DFT results

According to r²SCAN, Zr substituting for Al at the Σ3 (111)[1-10] symmetric tilt grain boundary in CsCl-type RhAl (substituting on the most open Al site, one solute atom per 0.61 nm²) (remark: not checked against measurements) has an energy of the segregated solute minus that of the solute on a substitutional site in bulk RhAl of 0.13 eV.

According to PBEsol, manganese substituted for aluminum at the coincidence interface of RhAl(110) and oxygen-terminated alpha-quartz SiO2(0001) (one solute per 1.25 nm² of interface, lattice-matched at 10:6 surface cells with a 0° twist, mismatch strain of 0.9% and -1.1% taken up by SiO2) (remark: not checked against measurements; an idealized interface, with no sites tried inside the SiO2; the partner has distorted) has a minimum segregation energy over all sites, relative to a substitutional site in bulk RhAl (negative if bound) of 0.46 eV.